compound	symmetry	functional	volume-normalized absorption cross section of a small nanosphere in water (400–700 nm) [μm²/μm³]	volume-normalized absorption cross section of a small nanosphere in water (700–1350 nm) [μm²/μm³]
orthorhombic Sc2HfNi4Ge4	#71	r2SCAN	14	4.9
tetragonal GaAl8	#139	r2SCAN	2.6	1.0
orthorhombic LaAgZn2	#62	r2SCAN	19	5.6
tetragonal Zr6In2C	#123	r2SCAN	12	5.7
orthorhombic Sc6Rh5Ge	#71	r2SCAN	22	5.8
tetragonal Ti3CrCo2	#123	r2SCAN	7.7	5.2
orthorhombic Sc2Ag	#62	r2SCAN	20	6.3
hexagonal Ti3Co2Zn3	#189	r2SCAN	12	4.7
tetragonal Ta2VPt	#131	r2SCAN	11	3.2
TiWMoMn	F-43m	r2SCAN	8.3	4.0
tetragonal CaLaAu4	#119	r2SCAN	28	7.1
orthorhombic Mg2Ir2Si	#71	r2SCAN	19	10